With rev-vdW-DF2//r²SCAN+rVV10, we obtain for the etch step (*N)(*O)2Si(NH2) + HF(g) + NH3(g) → (*O)2SiF(NH2) + *NH + NH3(g) (HF breaking the Si-N back bond, with NH3 as the proton's relay) on amorphous Si2N2O with 1.7 NH2, 3.4 OH and 3.4 NH per nm² (at the Si that starts bonded to O at 1.63, O at 1.64, N at 1.71 and N at 1.72 Å, whose 1.72 Å bond breaks, 1.18 nm² cell) (remark: r2SCAN+rVV10 missed its lab check on barriers; a higher saddle may lie on the way; a proton is already shared or passed in the adsorbed state; its edge-sharing tetrahedra may be unusually reactive; one patch of a glass that a learned potential made; one site of one small amorphous model; other bonds change too; the surface is metastable, as it has a lower form) an Ea (from the adsorbed state) of 1.34 eV. Calculations on F replacing As in ordered In0.25Al0.75As [P-43m, cubic] (an ordered alloy) with r²SCAN with HSE06 band edges (remark: such peaks were too low in GaN) yield a luminescence band maximum for radiative capture of an electron by the defect with charge +2 of 0.85 eV. Calculations on the recoil ejection of O from the surface of (100)-oriented aluminum with 0.8 × 10¹⁴ oxygen atoms/cm² added to its bare surface (kick along the outward normal to the O atom, which has 3 O-Al bonds to the surface and is outermost, 1.27 nm² cell at 0 K, one trajectory after a recoil of 9.129 eV) with r²SCAN molecular dynamics yield a restoring force on O at 5.24 fs of 3.81 eV/Å, a restoring force on O at 11.12 fs of 4.88 eV/Å, a restoring force on O at 17.1 fs of 3.57 eV/Å, a restoring force on O at 26.12 fs of 1.57 eV/Å, a restoring force on O at 36.97 fs of 1.01 eV/Å and a restoring force on O at 47.34 fs of 0.62 eV/Å. Calculations on the reaction H2O* → OH* + H* on Rh(211) precovered with 1.7 hfac per nm² (1.78 nm² cell, hfac: hexafluoroacetylacetonate) with harmonic transition-state theory on r²SCAN+rVV10//rev-vdW-DF2 (remark: the same calculation in rev-vdW-DF2 missed its lab check on clean surfaces' barriers; the layer has a lower arrangement that the search missed; counts from the reactant's rearranged layer; the search may have missed a lower arrangement of the layer; the slab's lower magnetic state isn't used) yield a lg(k_rev/s⁻¹) at 300 °C, site-normalised, unit coverages of 2.1. Calculations on polar orthorhombic (Pca21) Hf0.5Zr0.5O2 with Pr on 6.25% of the cation sites and compensating vacancies on 1.56% of the O sites (stress-free, one quasi-random Hf15Zr15Pr2O63 cell) with r²SCAN+rVV10 yield a mean Born effective charge on Pr atoms of 4.18 e, a mean Born effective charge on Hf atoms of 5.23 e, a mean Born effective charge on Zr atoms of 5.29 e and a mean Born effective charge on O atoms of -2.64 e. With hybrid DFT (HSE06), we obtain for Ag replacing C in silicon carbodiimide nitride [Aea2, orthorhombic] a nearest-neighbor Ag-N distance (charge state -2) of 2.00 Å, a silver displacement from the lattice site in the -2 charge state of 0.79 Å, a nearest-neighbor Ag-N distance (charge state -3) of 2.05 Å and a silver displacement from the lattice site in the -3 charge state of 0.79 Å. With ωB97M-V//ωB97X-D3(BJ), we obtain for the reaction of SiBrI3 with HI to form SiI4 and HBr in the gas phase an Eckart tunnelling correction κ for the highest-energy TS at 100 °C of 1.1, an Eckart tunnelling correction κ for the highest-energy TS at 200 °C of 1.1, an Eckart tunnelling correction κ for the highest-energy TS at 300 °C of 1.1 and an Eckart tunnelling correction κ for the highest-energy TS at 400 °C of 1. With hybrid DFT (HSE06), we obtain for a defect pair of Nb replacing Zr and C replacing O in monoclinic zirconium oxide (in its lowest form at each charge) (remark: not checked against measurements) a lowest principal elastic dipole moment at charge -1 and EF = Ev (positive sign: defect expands the lattice) of -1.3 eV, an intermediate principal component of the defect elastic dipole in charge state -1, Fermi energy at the valence-band maximum, positive for a defect that expands the host of -0.6 eV and a most positive principal value of the elastic dipole tensor for charge state -1, Fermi level pinned at the VBM (positive for an expansive defect) of 3.8 eV.